Calculated properties

Within r2SCAN+rVV10, the (100) surface plane of Rb2CuAs (Cmcm, No. 63) is found to have an ionization energy of 1.44 eV.
The (100) surface plane of Te4S5 (C2, No. 5) was studied in r2SCAN+rVV10, where its ionization energy equals 5.36 eV.
The (101) surface plane of Bi2PtO4 (P4/ncc, No. 130) was studied in r2SCAN, where its ionization energy equals 4.27 eV.
Within PBEsol, the (130) surface of YHf3N5 (Cmcm) is found to have an ionization energy of 3.65 eV.
The (10-11) surface plane of LiBaP (P63/mmc, No. 194) was studied in r2SCAN, where its ionization energy equals 2.58 eV.
The (110) surface of La2Sn2O7 (Fd-3m) was studied in r2SCAN, where its ionization energy equals 4.77 eV.
The (110) surface plane of Mn3Al2Si3O12 (Ia-3d, No. 230) was studied in r2SCAN+U, where its ionization energy equals 5.04 eV.
The (010) surface of RbMoReO7 (Cmc21) was studied in r2SCAN+U+rVV10, where its ionization energy equals 5.47 eV.